DFT results

| Compound | Space group | Theory | Result |
|---|---|---|---|
| Cs2Se | Fdd2 | HSE | calculated band gap E_g 2.79 eV |
| LiFeO₂ | Pnnm, orthorhombic | r²SCAN | net magnetic moment μ 0.00 Bohr magnetons per atom |
| Mg₅Ag₉Ga₆ | I4̄, tetragonal | GGA-PBE | mass density 7.00 g/cc; decomposition energy (negative if stable) 23 meV/atom; energy of cohesion 2.43 eV/atom; N(E_F) 0.28 per eV per atom |
| CsNaTiO₃ | Cmcm, orthorhombic | HSE | calculated minimum direct band gap 5.29 eV; mass density 4.36 g/cc; decomposition energy (negative if stable) 12 meV/atom |